| formula | symmetry | case | functional | result |
|---|---|---|---|---|
| spinel cadmium gallium oxide | Fd-3m, No. 227 | (001) biaxial strain, ε = +1% | GFN1-xTB (tight binding) | energy relative to the unstrained cell 0.567 meV/atom; mean in-plane stress, positive in tension 0.717 GPa |
| wurtzite cadmium monosulfide | - | (0001) biaxial strain, ε = +2.4% | Stillinger-Weber (force field) | energy relative to the unstrained cell 11.87 meV/atom; mean in-plane stress, positive in tension 3.090 GPa |
| Hf2N5Ti2Zr | R-3m, No. 166 | ε = +1.5% along [0001], all other strain components zero | MACE-MPA-0 (machine-learned potential) | energy relative to the unstrained cell 3.120 meV/atom; uniaxial stress, positive in tension 6.013 GPa |
| Au3Pd | I4/mmm, No. 139 | +1.5% [001] uniaxial strain | PET-OMat-S (machine-learned potential) | energy relative to the unstrained cell 0.421 meV/atom; uniaxial stress, positive in tension 0.534 GPa |